PBEsol gives Lu<sub>3</sub>Si<sub>7</sub> [No. 65] (remark: without LO-TO splitting) a highest-frequency Γ mode without LO–TO splitting of 431 cm-1. r²SCAN gives ε-nickel nitride (+3% biaxial strain in the (10-10) plane, other dimensions held) a theoretical electronic band gap of 0.0 eV. LDA gives CuAu<sub>3</sub> [No. 59] (remark: doubtful: it includes the strain energy of another functional's geometry) an E<sub>form</sub> of 0.0 eV per atom. Experiment gives CuAu3 (phase not stated) a formation enthalpy of -16.1 kJ/mol (298 K). SevenNet-l3i5 (machine-learned potential) predicts that Mo<sub>6</sub>C<sub>5</sub> [No. 12] has a volume of 11 Å³/atom. LDA predicts that HgMg<sub>2</sub>SSe<sub>2</sub> [No. 36] has a G<sub>VRH</sub> of 11.88 GPa, a modulus of elasticity (Hill average) of 33.33 GPa, a polycrystalline Poisson's ratio ν (Hill average) of 0.403, an isotropic aggregate V<sub>P</sub> of 3.871 km/s and a polycrystalline transverse sound velocity of 1.563 km/s. SevenNet-l3i5 (machine-learned potential) predicts that lutetium(III) chloride [No. 176] (on the lattice of NpCl3) has a C<sub>11</sub> of 28.00 GPa, a C<sub>12</sub> of 8.59 GPa, a C<sub>13</sub> of 35.43 GPa, a C<sub>33</sub> of 32.83 GPa and a C<sub>44</sub> of 13.65 GPa. r²SCAN+rVV10 predicts that CuAlW [No. 107] has a theoretical electronic band gap of 0.0 eV. PBEsol+SOC gives Ni<sub>2</sub>SiS<sub>4</sub> [No. 227] an average DOS within approximately ±0.4 eV of the Fermi level of 0.729 states/eV per atom. MACE-MPA-0 (machine-learned potential) predicts that Ti<sub>3</sub>Y<sub>4</sub>O<sub>12</sub> [No. 148] has a min. optical phonon freq. at Γ (imag. as negative) of -55.25 cm-1. GW (G₀W₀@HSE06) gives AlHg<sub>2</sub>CuTe<sub>4</sub> [No. 31] (-3% uniaxial strain along [100]) a theoretical smallest direct gap of 0.812 eV and a 50th-percentile optical transition energy of 4.148 eV. BEEF-vdW gives Al<sub>3</sub>RhRu<sub>2</sub> [No. 123] an E<sub>form</sub> of -0.8 eV per atom. SOGGA predicts that Cu2AuAl [P4/mmm] has a C<sub>44</sub> of 91.83 GPa. r²SCAN+rVV10 predicts that La2Ir3RhGe4 [P-4m2] has an E<sub>form</sub> of -0.9 eV per atom. MACE-MPA-0 (machine-learned potential) predicts that Ni<sub>3</sub>Co<sub>3</sub>IrMo [No. 115] has a B<sub>0</sub> of 217 GPa. HSE06+D3 predicts that silver gallium diselenide [No. 72] has a theoretical smallest direct gap of 2.407 eV and an orientationally averaged effective hole mass (harmonic average) of 0.794 m0. As measured, AgGaSe2 (I-42d) has a band gap of 1.8 eV. MGGAC gives ordered SrS<sub>0.2</sub>Se<sub>0.8</sub> [No. 71] (on the lattice of Ba5SSe4) a theoretical electronic band gap of 3.4 eV. HSE06 gives ordered MgS<sub>0.2</sub>Se<sub>0.2</sub>Te<sub>0.6</sub> [No. 160] (+1.2% uniaxial strain along [1-100]) a volume of 30 Å³/atom. PBEsol predicts that Ti<sub>3</sub>Ta<sub>2</sub>ZrGe<sub>2</sub>Si [No. 38] has a volume of 16 Å³/atom. r²SCAN gives CuAl2PSe2 [I-4m2] a volume of 21 Å³/atom. r²SCAN predicts that Ti<sub>3</sub>Sr<sub>2</sub>O<sub>8</sub> [No. 12] has a theoretical smallest direct gap of 3.411 eV. r²SCAN predicts that Cu<sub>3</sub>NiPt<sub>4</sub> [No. 123] has an average DOS within approximately ±0.2 eV of the Fermi level of 0.644 states/eV per atom, a spin polarization near the Fermi level of -33.67 % and a largest atomic spin magnetic moment of 1.101 μ_B. LDA predicts that Cu3AsS4 [Pmm2] (remark: doubtful: it includes the strain energy of another functional's geometry) has a configurational energy (I-42m ordering taken as zero) of 75.18 meV/atom. PBEsol predicts that CuGa4AlTe8 [P-42m] (+3% uniaxial strain along [001], other dimensions held) has a 50th-percentile optical transition energy of 3.030 eV, a strain energy per atom of 4.115 meV/atom and a longitudinal stress in uniaxial tension (+) or compression (−) of 1.495 GPa. PET-MAD-S 1.6 (machine-learned potential) gives ilmenite magnesium metastannate a C<sub>44</sub> of 79.43 GPa, a polycrystalline Poisson's ratio ν (Hill average) of 0.269, an isotropic aggregate V<sub>P</sub> of 6.992 km/s, a polycrystalline transverse sound velocity of 3.931 km/s and a θ<sub>D</sub> from the mean sound velocity of 580.4 K. HSE06 gives ordered Cd<sub>0.75</sub>Hg<sub>0.25</sub>Te [No. 42] (-0.75% uniaxial strain along [110]) a theoretical smallest direct gap of 1.057 eV and an orientationally averaged effective hole mass (harmonic average) of 0.195 m0. In experiments on Cd0.75Hg0.25Te (alloy, F-43m), the optical gap is 1.03 eV (film, electrodeposited, annealed at 300 C, optical absorption). LAK gives TaNi4Al5 [P4/mmm] (+0.5% biaxial strain in the (001) plane) an average DOS within approximately ±0.2 eV of the Fermi level of 0.394 states/eV per atom. PET-OMAD-S (machine-learned potential) gives AlPtZr [No. 189] a G<sub>VRH</sub> of 35.39 GPa, a modulus of elasticity (Hill average) of 98.42 GPa, a C<sub>11</sub> of 208.4 GPa, a C<sub>12</sub> of 94.64 GPa, a C<sub>13</sub> of 146.8 GPa and a C<sub>33</sub> of 153.6 GPa. HSE06 predicts that Yb2O2S [P-3m1] (at 6 GPa) has a lattice constant a of 3.646 angstrom, a c-axis lattice parameter of 6.369 angstrom, a ρ<sub>calc</sub> of 9.289 g/cc, a ⟨d<sub>NN</sub>⟩ of 2.296 angstrom, a minimum distance from S to its nearest neighbors of 2.770 angstrom and a longest center-to-vertex distance in the S coordination polyhedron of 2.770 angstrom. When Yb2O2S (La2O3 type, P-3m1) at ambient pressure is measured, a = 3.723, c = 6.503 Å. When Yb2O2S (P-3m1) at ambient pressure is measured, the density is 8.69 g/cm³ (X-ray). GAM predicts that RuMn<sub>3</sub>Hf<sub>2</sub> [No. 166] has a magnetization M of 0.9 Bohr magnetons per atom. HSE12s gives W2Mo5 [I4/mmm] a theoretical electronic band gap of 0.0 eV. TPSS predicts that TaRuPb<sub>2</sub>O<sub>6</sub> [No. 123] (at 15 GPa) has an average DOS within approximately ±0.2 eV of the Fermi level of 0.250 states/eV per atom, a spin polarization near the Fermi level of -56.61 % and a largest atomic spin magnetic moment of 0.741 μ_B. r²SCAN+D3(BJ) gives HfTe2 [P63mc] a lattice constant a of 3.969 angstrom, a c-axis lattice parameter of 13.72 angstrom, a ρ<sub>calc</sub> of 7.692 g/cc and a ⟨d<sub>NN</sub>⟩ of 2.878 angstrom.